compound  symmetry  system  theory  ΔE_sub [eV]
Hf3Rh2In3  P31m  Sn substituting for In, 1 in 18  r2SCAN  -0.07